compound	system	theory	remark	H···A hydrogen-bond length (accepted from N) [Å]	z − z(top heavy atom of the adsorbate-free surface) [Å]
(0001) surface of β-Si₃N₄ with NH₂ and NH coverages of 6.0 and 6.0 nm⁻²	Cl atom (in Cl2H2NZr; bonded to Zr; accepting an H bond from N; Cl-Zr 2.52 Å) of the adsorbed product of the step N-ZrCl3* + NH3 → N-ZrCl2(NH2)* + HCl (earlier: ZrCl4 binds at N-H and loses Cl as HCl), adsorbed at an areal density of 0.67/nm²	r²SCAN+rVV10	the product may have lower forms	2.30	1.6